{"formula": "SnZrPb2O7", "sg": "C2", "xc": "HSE", "computed band gap [eV]": 1.09}
{"formula": "GaAl2N3", "sg": "No. 21", "xc": "r²SCAN", "transverse speed of sound in a polycrystal [km/s]": 5.407, "elastic Debye temperature [K]": 809.9}
{"formula": "WMo2", "sg": "P-1", "case": "-3% biaxial strain in the (010) plane", "xc": "PET-MAD-S 1.6 (machine-learned potential)", "volume [Å³ per atom]": 15.3}
{"formula": "MgCrBr6", "sg": "No. 148", "xc": "GGA-PBEsol", "density of states within about 0.2 eV of the Fermi level [states/eV per atom]": 0.504, "spin polarisation near the Fermi level [%]": 90.62, "shear modulus (Hill average) [GPa]": 17.99, "Young's modulus (Hill average) [GPa]": 45.45, "elastic constant C11 [GPa]": 53.53, "elastic constant C12 [GPa]": 16.82}
{"formula": "CaTlSbBr2Cl4", "sg": "No. 5", "xc": "PET-MAD-S 1.6 (machine-learned potential)", "energy of formation [eV per atom]": -1.57}
{"formula": "SrAgF4", "sg": "No. 140", "case": "on the lattice of CaAgF4", "xc": "r²SCAN", "lowest optical phonon at the zone centre (negative if imaginary) [cm⁻¹]": 73.85}
{"formula": "AuAsO4", "sg": "No. 82", "xc": "PET-MAD-S 1.6 (machine-learned potential)", "shear modulus (Hill average) [GPa]": 37.58, "Young's modulus (Hill average) [GPa]": 92.75, "elastic constant C11 [GPa]": 196.6, "elastic constant C12 [GPa]": -35.04, "elastic constant C13 [GPa]": 42.37, "elastic constant C33 [GPa]": 60.69}
{"formula": "Cs2Rb2Au2AsP", "sg": "No. 6", "xc": "EV93", "mean electronic relative permittivity": 6.108, "long-wavelength refractive index (mean over directions)": 2.471}
{"formula": "WTlOBr4", "sg": "No. 12", "xc": "DFT-LDA", "density of states within about 0.2 eV of the Fermi level [states/eV per atom]": 0.853}
{"formula": "TiNiPd2", "sg": "No. 123", "xc": "vdW-DF2", "density of states within about 0.4 eV of the Fermi level [states/eV per atom]": 1.134, "energy of mixing from TiNi3 and TiPd3 in the Pm-3m structure [meV/atom]": 34.99}
{"formula": "Pt2AuCu3", "sg": "No. 123", "xc": "GGA-PBEsol", "elastic constant C44 [GPa]": 116.6, "Poisson's ratio (Hill average)": 0.400}
{"formula": "NbPdSi", "sg": "No. 107", "xc": "GGA-PBEsol", "energy of formation [eV per atom]": -0.49}
{"formula": "CaTiB4", "sg": "No. 191", "xc": "optB88-vdW", "volume [Å³ per atom]": 10.2}
{"formula": "Be3SO2", "sg": "No. 36", "xc": "r²SCAN", "volume [Å³ per atom]": 9.0}
{"formula": "ordered NbSe0.5S0.5", "sg": "No. 25", "xc": "rev-vdW-DF2", "density of states within about 0.4 eV of the Fermi level [states/eV per atom]": 0.628, "energy of mixing from NbS and NbSe in the P-6m2 structure [meV/atom]": -10.70}
{"formula": "ordered Zr0.5Hf0.5Ru", "sg": "No. 123", "case": "on the lattice of ZrTaRu2", "xc": "r²SCAN", "density of states within about 0.2 eV of the Fermi level [states/eV per atom]": 0.285, "mean Fermi velocity [10⁵ m/s]": 5.217, "Drude plasma energy (mean over directions) [eV]": 4.649, "Drude plasma energy (in the basal plane) [eV]": 4.856, "Drude plasma energy (along c) [eV]": 4.202, "resistivity times mean free path, ρλ (mean over directions) [10⁻¹⁶ Ω m²]": 18.56}
{"formula": "Cs2LiTlCl6", "sg": "No. 225", "case": "+0.5% biaxial strain in the (001) plane", "xc": "r²SCAN", "volume [Å³ per atom]": 28.6}
{"formula": "magnesium germanium nitride", "sg": "No. 160", "xc": "TPSS", "volume [Å³ per atom]": 12.0}
{"formula": "Ag2TeCl6", "sg": "No. 148", "xc": "HSE06+D3(BJ)", "computed smallest direct gap [eV]": 3.672}
{"formula": "YAlN2", "sg": "No. 10", "xc": "HISS", "computed band gap [eV]": 2.45}
{"formula": "Sn2SeTe", "sg": "Pmm2", "xc": "HSE", "volume [Å³ per atom]": 30.4}
{"formula": "epsilon-dititanium nitride", "sg": "No. 136", "xc": "SCAN", "density of states within about 0.2 eV of the Fermi level [states/eV per atom]": 0.463}
{"formula": "Nb3Ru", "sg": "No. 12", "xc": "HSE", "density of states within about 0.4 eV of the Fermi level [states/eV per atom]": 0.466}
{"formula": "SrPt2In2", "sg": "No. 139", "xc": "HSEsol", "density of states within about 0.2 eV of the Fermi level [states/eV per atom]": 0.424}